With DFT-PBEsol, we obtain for a N substitutional on O (next to 2 Nb) in NbFePb2O6 (No. 25) (8.33% N substitution) (remark: not the ground state; doubtful) a c of 4.018 Å and a relative change in volume per atom of -2.592 %.
With DFT-PBEsol, we obtain for a Ga substitutional on Cd in SnCdF6 (No. 148) (substitution level 1/4) (remark: doubtful) a c of 14.64 Å and an average bond length at the dopant site (6 nearest neighbors) of 1.946 Å.
With rev-vdW-DF2, we obtain for Sb substituting for Se (site 3 of 5) in Pt3SSe5 (P3m1) (20% Sb) (remark: doubtful) a c of 14.75 Å.
With rev-vdW-DF2, we obtain for P substituting for Te (next to 6 Ge) in Sc2Ge2Te5 (P-3m1) (1 in 20) (remark: doubtful) a c of 17.01 Å.
Calculations on PdCaF6 (No. 148) with DFT-PBEsol yield a c of 14.55 Å. In the lab, PdCaF6 (R-3) shows a = 5.19, c = 14.59 Å (LiSbF6 type).
With DFT-PBE, we obtain for a Cl substitutional on S in tin disulfide (SnS2) (No. 141) (substitution level 1/16) (remark: doubtful) a c of 10.59 Å.
Calculations on litharge (lead(II) oxide) with rev-vdW-DF2 (remark: doubtful) yield a c of 5.038 Å. When it is measured, a = 3.976, c = 5.025 Å (tetragonal).
With DFT-r2SCAN, we obtain for a Te substitutional on I in potassium tetrafluoroiodate (KIF4) (No. 69) (substitution level 1/4) (remark: doubtful) a c of 11.48 Å and an average bond length at the dopant site (4 nearest neighbors) of 2.055 Å.
With DFT-PBEsol, we obtain for Li substituting for Ni (next to 9 Ni and 3 Pt) in FePtNi4 (P3m1) (25% Li) (remark: doubtful) a c of 12.35 Å.
With DFT-PBE, we obtain for ordered Cs0.5Rb0.5SrCl3 (No. 38) (remark: doubtful) a c of 14.63 Å.
Calculations on an Al substitutional on In in ordered In0.25Ga0.75Se (No. 156) (substitution level 1/4) with r²SCAN+D3(BJ) (remark: doubtful) yield a c of 16.25 Å and a relative change in volume per atom of -1.034 %.
Calculations on ordered Na0.5Li0.5CrF4 (No. 71) with DFT-PBEsol (remark: doubtful) yield a c of 7.147 Å.